Task: estimate the r²SCAN+rVV10 with HSE06 band edges result for P-6m2 WC(10-10) on Pnma LaYO3(100) (remark: this method failed a lab check: a barrier's change between two metals on one substrate).
Answer: barrier height ΦBn 2.96 eV and barrier height ΦBp 3.39 eV

Q: What does r2SCAN give for ScHf3 (P63/mmc)?
A: The atomic volume is 22.5 Å³ per atom.

Q: What does r²SCAN+rVV10 with HSE06 band edges give for a bilayer with BN on top of SnS2 (remark: this method failed a lab check: barrier for holes)?
A: The valence-band edge of SnS2 above that of BN is -0.672 eV.

Q: What does r²SCAN+rVV10 with HSE06 band edges give for the rhombohedral IrF3(01-12)/cubic Si(110) interface, lattice match 2?
A: The valence-band edge of IrF3 above that of Si is -0.0273 eV and the conduction-band edge of IrF3 above that of Si is 2.09 eV.

Q: What does r²SCAN+rVV10 give for L21 Co2FeAl(111) grown on hexagonal MoSe2(0001) (remark: this method failed a lab check: work of separation)?
A: The W_sep is 1.33 J/m2.

Q: What does r²SCAN+rVV10 give for cubic RuAl(110) grown on rhombohedral KPrTe2(10-14), lattice match 2 (remark: this method failed a lab check: work of separation)?
A: The W_sep is 1.35 J/m2.

Q: What does r²SCAN+rVV10 give for Pnma IrGe(101) on Fd-3m Ge(111)?
A: The shortest distance across the interface is 2.45 Å and the interfacial dipole shift is 0.200 eV.

Q: What does r²SCAN+rVV10 give for rhombohedral NaScO2(0001) grown on rhombohedral YOF(0001)?
A: The W_sep is 0.302 J/m2, the shortest distance across the interface is 2.35 Å and the interfacial dipole shift is -0.0744 eV.